crystal, case, functional, remark, "ΔE_seg (reference: same defect in bulk MoSi2, negative = segregation favored) [eV]"
diffusion of the Si vacancy along the coincidence interface of tetragonal MoSi2(110) with Ru(0001), "domain matching at 7:19 surface unit cells, 4.2° twist, Ru carrying strains of 1.6% and 1.3%", DFT-r2SCAN, this method missed its lab check; an idealized interface, -0.77
diffusion of the interstitial B along the coincidence interface of tetragonal MoSi2(110) with Ti-terminated TiN(111), "matched at 4:9 surface cells, rotated by 0.1°, TiN strained by 0.9% and 0.6%", RPBE, the same calculation in r2SCAN missed its lab check; an idealized interface, -1.48